r²SCAN run on 312 MAX phase C2SnZr3 finished: mean Bader basin volume (Zr) = 13.2 Å³, mean Bader basin volume (Sn) = 29.0 Å³, mean Bader basin volume (C) = 14.9 Å³
r²SCAN run on Ga3In2Mg (space group C2/c, no. 15) finished: mean Bader basin volume (Mg) = 7.4 Å³, mean Bader basin volume (In) = 26.0 Å³, mean Bader basin volume (Ga) = 22.7 Å³